Calculated properties

Compound	System	Method	Shortest O–Ti interatomic distance involving the solute [Å]	Shortest O–N interatomic distance involving the solute [Å]	Bader charge of solute O [e]	Voronoi atomic volume of segregated O [Å^3]
O substituting for N at the Σ3 (111)[1-10] symmetric tilt grain boundary in rock-salt TiN	most stable site, one solute atom per 0.70 nm²	r²SCAN	2.17	2.59	-1.44	10.3